First-principles data

At the PBEsol level, Ca substituting for Mg in MgRhSb (F-43m) (1 in 8) shows a substitution energy of -0.21 eV.
At the MS-B86bl level, Hg<sub>2</sub>O<sub>7</sub>Sb<sub>2</sub> pyrochlore shows a calculated gap between filled and empty levels of 0.178 eV.